1. trigonal MnBr3 (manganese tribromide) in P-31m, #162: r²SCAN largest atomic moment 4.42 μB, magnetisation 0.09 T, lead of parallel spins over the best other order -14 meV per magnetic atom
2. orthorhombic CrO2 (chromium dioxide) in Pnma, #62: r2SCAN+U largest atomic moment 1.88 μB, magnetisation 0.75 T, size of the spin polarisation at Fermi level 100 %, lead of parallel spins over the best other order 68 meV per magnetic atom; vs expt.: CrO2 (P42/mnm): saturation magnetisation 0.647 T (298 K)
3. rhombohedral TlC3F in R-3m, #166: r2SCAN+rVV10 magnetic moment 0.0 μB per atom
4. LiLaTi2O6 in Pmc21: r²SCAN formation energy -3.3 eV per atom
5. rhombohedral CoNiF6 in R-3, #148: HSE06 volume 11 Å³ per atom
6. monoclinic YKSiS4 in P21, #4: DD-RSH-CAM with spin-orbit coupling theoretical excess of the least direct gap over the band gap by DD-RSH-CAM 0.06 eV
7. monoclinic PdHgS2 in C2/m, #12: r²SCAN formation energy -0.3 eV per atom
8. RaTiO3 in R-3: r2SCANh volume 15 Å³ per atom
9. Ba2CrF6 in P21/c: r2SCAN+U density 4.69 g/cm³
10. Sc2Pt in Fddd: PBE magnetic moment 0.0 μB per atom
11. LuHfO2N in Pnma: r2SCAN+rVV10 magnetic moment 0.0 μB per atom
12. Rb4CdCl6 in R-3c: r2SCAN+rVV10 density 3.26 g/cm³, energy above competing phases -17 meV/atom, cohesive energy 3.23 eV/atom
13. UPd4Au in F-43m: PBE magnetic moment 0.3 μB per atom
14. Na3Ni2CoO6 in C2/m: r²SCAN formation energy -1.5 eV per atom
15. PaPt2AlSi in P4/nmm: r²SCAN density 12.70 g/cm³, cohesive energy 6.26 eV/atom, states at Fermi level 0.549 per eV per atom
16. orthorhombic SnPt2Th2 in Cmmm, #65: r²SCAN density 13.20 g/cm³, energy above competing phases 69 meV/atom, cohesive energy 6.46 eV/atom, states at Fermi level 0.61 per eV per atom
17. tetragonal CaO2 (calcium peroxide) in I4/mmm, #139: DD-r2SCANH theoretical band gap 6.8 eV
18. rhombohedral NiNa4OF4 in R-3m, #166: r2SCAN+U theoretical band gap 3.2 eV
19. monoclinic Mg3BO3I3 in P21, #4: PBE formation energy -1.9 eV per atom
20. orthorhombic Na2Si2O5 (sodium disilicate) in Ccc2, #37: PBEsol density 2.43 g/cm³; vs expt.: Na2Si2O5 (phase not stated): density 2.496 g/cm³
21. tetragonal Ca2K4Sb2Te in I4/mmm, #139: r2SCAN+rVV10 magnetic moment 0.0 μB per atom
22. KVP2S7 in C2: PBE magnetic moment 0.0 μB per atom
23. tetragonal SnAgNaTe2 in P4/nmm, #129: HSEsol theoretical band gap 0.8 eV
24. orthorhombic SiCH5Br in Cmc21, #36: r2SCAN+D4 density 1.68 g/cm³, energy above competing phases 28 meV/atom
25. trigonal BeB2N2 in P3m1, #156: HSE06 theoretical band gap 2.0 eV
26. cubic Pd3NaO4 in Pm-3n, #223: PBEsol+DMFT at 600 K magnetic ions' share of the states at the poorer edge of the gap by DMFT, taken as 0 if there is no gap or a wide band sets it 0.0 %
27. RbLu2ScO5 in R3m: G0W0 with spin-orbit coupling theoretical band gap 5.5 eV
28. monoclinic V6SeS11 in Pm, #6: r2SCAN+rVV10 (remark: the magnetic order is undecided) magnetic moment 0.0 μB per atom
29. hexagonal Mo3Fe2N6 in P6322, #182: r²SCAN magnetic moment 0.0 μB per atom
30. Na2TiO3 in C2/c: r²SCAN volume 11 Å³ per atom
31. NaCuNb2S4 in R-3m: r²SCAN volume 18 Å³ per atom
32. Si2ON2 in Cmc21: diffusion Monte Carlo on cohesion (with LDA's fixed nodes, against r2SCAN) correction by diffusion Monte Carlo to the cohesive energy 0.05 eV per atom